Computed values

According to r2SCAN, TiMn7Co16Si8 [Fm-3m] has a calculated band gap of 0.00 eV.
According to r2SCAN+rVV10, yttrium metaborate [#1] has a volume of 11.0 Å³ per atom.
According to r2SCAN, ScIn$_3$O$_3$ [#147] has a calculated band gap of 0.00 eV.
At the the learned potential PET-MAD, at its own relaxed structure and not DFT's level, La2PtSe4 [P21/c] shows a volume in a learned potential, at its own relaxed structure of 25.72 Å³ per atom, a formation energy in a learned potential, at its own relaxed structures of -1.762 eV per atom and an energy above rivals in a learned potential, at its own relaxed structures of 25 meV per atom.